## C10H4F3NO2S (space group P21/c), at 4 GPa
LAK results
remark: doubtful
hole effective mass mh* harmonically averaged over directions: 4.079 m_0